DFT results

crystal  space group  case  functional  remark  substitution energy [eV]
thortveitite-type Mg2As2O7  -  As-site Bi, 1 in 6  LDA  doubtful: it includes the strain energy of another functional's geometry  3.17
rock-salt ScN  Fm-3m  Sc-site vanadium, 1 in 16  MACE-MPA-0 (machine-learned potential)  -  2.02
Sc3InN4  Pmmm  Ga substituting for In, 1 in 4  PET-MAD-S 1.6 (machine-learned potential)  -  -0.28
WMoSe4  P-6m2  W-site Ta, 1 in 4  PET-OMat-S+D3(BJ) (machine-learned potential)  -  -0.86
GeSiO4  Cmmm  Si-site Ag, 1 in 4  PBEsol  -  9.74
TaNbN2  P-6m2  Ta-site Hf, 1 in 9  PET-OMat-S (machine-learned potential)  -  -1.28
Si2GeN4  P2_1/m  N-site O (site 2 of 4), 1 in 16  PBEsol  -  0.01
Cu  -  substitutional Zn dopant, 1 in 27  PBE  -  -0.16